Simulation summary

crystal  symmetry  case  method  remark  result  expt.
pyrochlore Gd2Hf2O7  -  bismuth atom occupying a hafnium lattice site (Bi_Hf), sublattice concentration 1/8  HSE06  -  computed width of the largest electronic gap close to E_F 2.311 eV; computed electronic gap between occupied and empty levels 1.134 eV; cell spin magnetic moment 57 μ_B; highest spin magnetic moment among all atomic sites 6.939 μ_B  -
stannite-type Cu2CdGeTe4  -  gold atom occupying a copper lattice site (Au_Cu), 25% Au substitution  ωB97X  doubtful  computed width of the largest electronic gap close to E_F 4.451 eV  -
BaSnO3  Imma  -  optB86b-vdW  -  computed width of the largest electronic gap close to E_F 1.053 eV; computed electronic gap between occupied and empty levels 1.053 eV  BaSnO3 (perovskite, Pm-3m): band gap = 3.1 eV
CsKIn2I4  #10  neutral potassium-on-indium antisite (K_In) (site 2 of 2), 32 atoms/cell  DD-RSH-CAM  -  computed width of the largest electronic gap close to E_F 3.842 eV; computed electronic gap between occupied and empty levels 3.842 eV  -
vacancy-ordered double perovskite Rb2ZrCl6  #225  -  HSE06  -  computed width of the largest electronic gap close to E_F 4.881 eV; computed electronic gap between occupied and empty levels 4.881 eV  -
CsKZnSn  #11  silicon atom occupying a tin lattice site (Si_Sn), sublattice concentration 1/8  HSE06  -  computed width of the largest electronic gap close to E_F 0.560 eV; computed electronic gap between occupied and empty levels 0.560 eV  -
SiO2  P1  V substituting for Si (site 2 of 4), 1 in 16  r2SCANh  -  computed width of the largest electronic gap close to E_F 2.548 eV; computed electronic gap between occupied and empty levels 2.251 eV; cell spin magnetic moment 1 μ_B; highest spin magnetic moment among all atomic sites 0.793 μ_B  undoped SiO2 (amorphous, fused silica): band gap = 9.0 eV (298 K)
LiLa2FeO6  #148  chromium atom occupying an iron lattice site (Cr_Fe), sublattice concentration 1/4  PBEsol  not the ground state; doubtful  computed width of the largest electronic gap close to E_F 0.631 eV; computed electronic gap between occupied and empty levels 0.000 eV  -
3C-SiC  -  -  HSE06  -  computed width of the largest electronic gap close to E_F 2.227 eV; computed electronic gap between occupied and empty levels 2.227 eV  band gap = 2.36 eV (3C, 298 K)
CaPb3Zr4O12  P1  neutral Zr vacancy (site 2 of 4), 40-atom cell  HSE06  -  computed width of the largest electronic gap close to E_F 2.326 eV; computed electronic gap between occupied and empty levels 2.326 eV  -
MgAl2TiO6  #146  -  r2SCAN+D3(BJ)  -  computed width of the largest electronic gap close to E_F 3.922 eV; computed electronic gap between occupied and empty levels 3.922 eV  -
AgHg2BS4  #31  -  HSE06  -  computed width of the largest electronic gap close to E_F 1.646 eV; computed electronic gap between occupied and empty levels 1.646 eV  -
α-BiFeO3  -  beryllium atom occupying a bismuth lattice site (Be_Bi), sublattice concentration 1/8  r²SCAN  -  computed width of the largest electronic gap close to E_F 1.497 eV; computed electronic gap between occupied and empty levels 0.000 eV  -
MgCd2HgS4  #121  -  PBEsol0  -  computed width of the largest electronic gap close to E_F 2.792 eV; computed electronic gap between occupied and empty levels 2.792 eV  -
GaB4P4Sb  #82  -  HSE06  -  computed width of the largest electronic gap close to E_F 1.688 eV; computed electronic gap between occupied and empty levels 1.688 eV  -
Ba2CN2I2  C2/m  neutral Ba vacancy, 28-atom cell  HSE06  -  computed width of the largest electronic gap close to E_F 3.546 eV; computed electronic gap between occupied and empty levels 0.736 eV; cell spin magnetic moment 2 μ_B; highest spin magnetic moment among all atomic sites 0.376 μ_B  -
Bi4Ge3O12  #220  -  HSE12s  -  computed width of the largest electronic gap close to E_F 5.235 eV; computed electronic gap between occupied and empty levels 5.235 eV  band gap = 4.1 eV (eulytite, 298 K, approximate value)
InAlB2N4  Pm  -  HSE06  -  computed width of the largest electronic gap close to E_F 3.498 eV; computed electronic gap between occupied and empty levels 3.498 eV  -
YCuO3  #57  mercury atom occupying a copper lattice site (Hg_Cu), sublattice concentration 1/8  r²SCAN  -  computed width of the largest electronic gap close to E_F 0.577 eV; computed electronic gap between occupied and empty levels 0.577 eV  -
MgCu2SiS4  #31  -  DD-r2SCANH  -  computed width of the largest electronic gap close to E_F 3.443 eV; computed electronic gap between occupied and empty levels 3.443 eV  band gap = 3.2 eV (orthorhombic)
Sr2MgTeO6  C2/m  -  HSE06  -  computed width of the largest electronic gap close to E_F 4.726 eV; computed electronic gap between occupied and empty levels 4.726 eV  -
M-GdTaO4  -  fluorine atom occupying an oxygen lattice site (F_O) (4-fold site), 6.25% F substitution  r²SCAN  -  computed width of the largest electronic gap close to E_F 3.924 eV; computed electronic gap between occupied and empty levels 0.376 eV  -
CaCrF5  #15  oxygen atom occupying a fluorine lattice site (O_F) (site 2 of 3), sublattice concentration 1/20  r²SCAN  -  computed width of the largest electronic gap close to E_F 1.129 eV; computed electronic gap between occupied and empty levels 1.129 eV  -
Nb4Rh5As5  #5  platinum atom occupying a rhodium lattice site (Pt_Rh) (7-fold site), sublattice concentration 1/10  HSE06  -  computed width of the largest electronic gap close to E_F 1.450 eV; computed electronic gap between occupied and empty levels 0.000 eV  -
BaSiF6  #225  neutral native barium interstitial (Ba_i), 32 atoms/cell  TPSSh  -  computed width of the largest electronic gap close to E_F 7.180 eV; computed electronic gap between occupied and empty levels 1.328 eV  -
NaAuPbSe2  #2  thallium atom occupying a lead lattice site (Tl_Pb), sublattice concentration 1/6  HSE06  -  computed width of the largest electronic gap close to E_F 1.119 eV; computed electronic gap between occupied and empty levels 0.000 eV  -
MgB2C2  Pnnm  neutral C-on-B antisite, 60-atom cell  HSE06  -  computed width of the largest electronic gap close to E_F 1.061 eV; computed electronic gap between occupied and empty levels 0.054 eV; highest spin magnetic moment among all atomic sites 0.180 μ_B  -
K2TiS3  #15  neutral titanium-site vacancy (V_Ti), 24 atoms/cell  B3PW91  -  computed width of the largest electronic gap close to E_F 2.908 eV; computed electronic gap between occupied and empty levels 2.908 eV  -
ZnSnPSb  #9  silicon atom occupying a phosphorus lattice site (Si_P), 10% Si substitution  HSE06  -  computed width of the largest electronic gap close to E_F 0.850 eV; computed electronic gap between occupied and empty levels 0.000 eV  -
Cs2LiBiCl6  #225  arsenic atom occupying a bismuth lattice site (As_Bi), sublattice concentration 1/4  r2SCAN0  -  computed width of the largest electronic gap close to E_F 5.346 eV; computed electronic gap between occupied and empty levels 5.346 eV  -
In3Ga2Al2As7  #119  -  PBEsol0  -  computed width of the largest electronic gap close to E_F 1.672 eV; computed electronic gap between occupied and empty levels 1.672 eV  -
ReOCl4  #79  -  GW (G0W0@r2SCAN)  -  computed width of the largest electronic gap close to E_F 2.129 eV; computed electronic gap between occupied and empty levels 2.129 eV  -